Computed values

r2SCAN+rVV10 predicts that W$_3$Se$_2$Br$_{12}$ (C2/m) has a crystal density of 5.62 g/cm^3, an energy relative to the most stable decomposition products of 15 meV/atom and an atomisation energy per atom of 3.39 eV/atom.
GGA-PBE gives La5Sn3 (I4/mcm) (no spin) a theoretical bandgap energy of 0.00 eV.